First-principles data

Formula, Space group, System, Functional, Remark, Result, experimental value
RbCON, "R-3c, no. 167", -, r²SCAN, -, volume 16.2 Å³ per atom, -
anatase iridium(IV) oxide, -, -, r²SCAN, -, density 10.30 g/cm³; energy above competing phases 318 meV/atom; cohesive energy 4.90 eV/atom; states at Fermi level 0.58 per eV per atom, "IrO2 (P42/mnm): density = 11.655 g/cm³; IrO2 (tetragonal, P42/mnm): cohesive energy = 4.6736 eV per atom (0 K)"
BaSn, "Pm-3m, no. 221", -, r²SCAN, -, width of the hyperbolic range of photon energy 0.00 eV; chroma C* 12; lightness L* 78; redness a* 11; yellowness b* 6; least plasma energy over polarisations 5.13 eV, -
TaPd, "P4/nmm, no. 129", -, r²SCAN, -, net magnetic moment 0.00 μB per atom, -
CaSO4, Cmcm, -, "r²SCAN, of the electrons alone, at long wavelengths", -, refractive index 1.566; birefringence 0.015, "refractive index = 1.575 (anhydrite, at 589 nm, single value), size of the birefringence = 0.044 (anhydrite, at 589 nm, gamma minus alpha)"
Ba3Ni4P4H2, I4/mmm, -, r²SCAN, -, root-mean-square Fermi velocity 4.39 10⁵ m/s; ratio of the middle to the lowest plasma frequency 6.6, -
Nb2Pd3Se8, Pbam, -, r²SCAN, -, calculated Kane energy of the transition across the least direct gap 0.58 eV, -
BaHf(BO3)2, "R-3, no. 148", temperature: 300, Boltzmann equation in r²SCAN, -, mean lattice thermal conductivity in r2SCAN at 300 K 2.07 W/(m K), -
Na2Pt, "P6/mmm, no. 191", -, "phonons alone in PBEsol, at 300 K", -, mean free path of electrons at 300 K 23.8 nm, -
NaPrNi2O6, "R32, no. 155", -, r²SCAN, 4f moments left out, net magnetic moment 0.00 μB per atom, -
Th3P4-type Th3As4, -, "temperature: 600, bands: hse06, carriers: electrons, doping: 19", "strained cells' levels (r²SCAN, without spin-orbit coupling)", -, electrons' deformation potential 3.5 eV, -
AlSbSe3, "Cmc2_1, no. 36", -, DD-RSH-CAM with spin-orbit coupling, -, calculated excess of the least direct gap over the band gap by DD-RSH-CAM 0.18 eV, -
barium thiocyanate, "Pmn2_1, no. 31", -, r²SCAN, -, static dielectric constant 6.9, -
KCuBeSiSe4, "Ama2, no. 40", -, r²SCAN+rVV10, -, density 4.00 g/cm³; cohesive energy 3.81 eV/atom, -
magnesium indium selenide, "P2_1/m, no. 11", "gap: HSE06, wavelength: 1550, thickness: 500", "r²SCAN with independent particles and HSE06's gap, where absorption reaches 1 per μm", -, photon energy at which absorption reaches 1 per μm 2.01 eV, -
KLi6TaO6, R-3m, -, r²SCAN, without LO-TO splitting, highest zone-center phonon frequency 734 cm⁻¹, -